| Formula | Case | Method | Remark | Reactive adsorption energy from the gas (negative if exothermic) [eV] |
|---|---|---|---|---|
| NH2 adsorbed on Si(100)-(2×1), with one NH2 and one H on each dimer, and every NH2 on the same side of the row | coverage 0.85 per nm², reacted: its N on 2 Si, inserted into a surface bond, and in the surface 1 Si-Si bond opened | rev-vdW-DF2//r2SCAN+rVV10 | not checked against measurements; electrons probably enter the slab's conduction band, so it's sensitive to the cell and method; other products may be lower | -2.46 |
| NO adsorbed on amorphous SiO2 with 4.1 Si-CH3 per nm² | coverage 0.69 per nm², reacted: CH3NO (with CH3 from the surface, on Si) | HSE06-D3//r2SCAN+rVV10 | not checked against measurements; one small patch, and a learned potential made the glass; other products may be lower | -0.83 |
| SiCl4/amorphous Al2O3 adsorption system with a bare substrate | coverage 0.90 per nm², reacted: split into SiCl2 (on O) and 2 × Cl (on Al), 2 Si-Cl bonds opened | ωB97M-V//r2SCAN+rVV10 | not checked against measurements; one small patch, and a learned potential made the glass; other products may be lower | -3.11 |
| tBuOH adsorbed on bare monoclinic HfO2(-111) | coverage 0.76 per nm², reacted: split into C4H9O (on Hf) and H (on O), 1 O-H bond opened | ωB97M-V//r2SCAN+rVV10 | other products may be lower | -2.06 |
| ClF3 adsorption on Ge(100)-2×1 with a single H on each atom of every dimer | coverage 0.78 per nm², reacted: split into FCl (on H) and 2 × F (on Ge), 2 Cl-F bonds opened | RPBE-D3//r2SCAN+rVV10 | not checked against measurements; other products may be lower | -4.87 |